First-principles data

With r²SCAN, we obtain for a Zn atom (bonded to 4 O; 3.35 Å from the defect) at interstitial H (charge -1; as a hydroxyl; nearest metals Zn at 2.3 Å, Zn at 2.7 Å, Zn at 2.7 Å, Ga at 2.8 Å and In at 2.8 Å) in amorphous multicomponent oxide with In, Ga and Zn cations in a mole ratio of 1:1:4 (remark: not checked against measurements; a learned potential made the glass; metals trap two of the electrons, and in HSE06 such forms are almost never as stable as charge +1; includes a lasting rearrangement of the glass; without the cell's charged background, about 0.2 eV higher per unit of positive charge; with the core hole its sign may differ) an initial-state zinc 1s core-electron binding energy minus its mean value in the film without defects of 0.58 eV and a change in the atom's initial-state Zn 1s binding energy on introducing the defect of 0.57 eV.